Computed values

Compound & Space group & Case & Theory & Result \\
\hline
MgCdHg₂Se₄ & I4̄2m, no. 121 & +1% (110) biaxial strain & HSE06 & lattice parameter a 6.129 angstrom; unit-cell edge length c 12.30 angstrom; density ρ 6.139 g cm⁻³; mean nearest-neighbour (NN) spacing 2.622 angstrom; d_min(Hg–first shell) 2.682 angstrom; longest Hg–X distance (X = first-shell neighbor) 2.686 angstrom \\
Hf₃NbO₈ & Cmmm, no. 65 & uniaxially strained by +1.5% along [010] & r2SCAN & lattice parameter a 7.132 angstrom; unit-cell parameter b 10.21 angstrom; unit-cell edge length c 3.545 angstrom; density ρ 9.726 g cm⁻³; mean nearest-neighbour (NN) spacing 2.183 angstrom; d_min(Nb–first shell) 2.176 angstrom \\
C₂H₂BClF₃N & P1̄, no. 2 & pressure: 1.5 GPa & r²SCAN+D3(BJ) & lattice parameter a 7.198 angstrom; unit-cell parameter b 7.201 angstrom; unit-cell edge length c 8.889 angstrom; density ρ 2.135 g cm⁻³; mean nearest-neighbour (NN) spacing 1.282 angstrom; d_min(N–first shell) 1.141 angstrom \\
HfZrPdS6 & P1 & -2% biaxial strain in the (010) plane & HSE06+D3 & lattice parameter a 3.357 angstrom; unit-cell parameter b 6.148 angstrom; unit-cell edge length c 9.689 angstrom; density ρ 5.046 g cm⁻³; mean nearest-neighbour (NN) spacing 2.311 angstrom; d_min(Pd–first shell) 2.322 angstrom \\